Computed values

* WO3 (space group Pm-3m): GGA-PBE E − E(Pbca) 30.21 meV/atom
* cubic palladium disulfide: SCAN (remark: doubtful: it includes the strain energy of another functional's geometry) E − E(Pbca) 80.08 meV/atom
* anatase HfO2 (space group I41/amd): MACE-MPA-0+D3(BJ) (machine-learned potential) E − E(Pbca) 37.28 meV/atom
* cadmium antimonide (space group Pmmm): PET-OMat-S (machine-learned potential) (remark: doubtful: it relaxed to a cell whose proportions differ from the given one's by over 8%) E − E(Pbca) 142.2 meV/atom
* CdAs (space group Fm-3m): LAK (remark: doubtful: it includes the strain energy of another functional's geometry) E − E(Pbca) 330.1 meV/atom
* titanium dioxide(B) (space group C2/m): GGA-PBE (remark: doubtful: it includes the strain energy of another functional's geometry) E − E(Pbca) -19.67 meV/atom